Calculated properties

## H⁻ production by DEA to gas-phase CF3CH2OCF2CHF2 with CHF2CF2OCHCF3 as the neutral fragment, parent molecule: 1,1,2,2-tetrafluoroethyl 2,2,2-trifluoroethyl ether
ωB97M-V//ωB97X-D3(BJ) results
remark: not checked against measurements
thermodynamic energy threshold E_thr at 0 K: 3.47 eV